Simulation summary

Zn_Hf near the a-HfO₂/a-InGaZn₄O₇ interface, 1.0 Å into the amorphous HfO2 from interface 2, at a site bonded to 7 O by TASK (remark: one site in one model; shallow levels aren't counted; includes a wider rearrangement of the stack) -> thermodynamically stable charge state with EF at the valence band maximum of amorphous InGaZn₄O₇ 2 e, q(EF = E_CBM), a-InGaZn₄O₇ -2 e